We ran harmonic transition-state theory on RPBE//rev-vdW-DF2 on the reaction MoCp(CO)(NO)* → Mo(CO)(NO)* + (Cp)* on Mo(321) (remark: the barrier may be too low, as DFT didn't follow the whole path; the saddle is mainly another motion than the bond's breaking) and found that its log10 of the rate constant of the forward reaction in s⁻¹ at 200 °C is 11.2, its log10 of the rate constant of the forward reaction in s⁻¹ at 300 °C is 11.5, its log10 of the rate constant of the forward reaction in s⁻¹ at 400 °C is 11.7 and its log10 of the reverse rate coefficient in s⁻¹ per surface site at 300 °C, for unit coverages of the reacting species is 2.8. When the reaction CH2CHCHCH2O* + O* → CH2CHCCH2O* + OH* on Ru(10-11) is calculated with harmonic transition-state theory on rev-vdW-DF2 (remark: this method missed its lab check on barriers), the log₁₀(k_1/s⁻¹), forward step, per site with θ = 1 for each adsorbed reactant, T = 200 °C is 1.7, the log₁₀(k_1/s⁻¹), forward step, per site with θ = 1 for each adsorbed reactant, T = 300 °C is 3.8, the log₁₀(k_1/s⁻¹), forward step, per site with θ = 1 for each adsorbed reactant, T = 400 °C is 5.2 and the log10 of the reverse rate coefficient in s⁻¹ per surface site at 300 °C, for unit coverages of the reacting species is 4.6.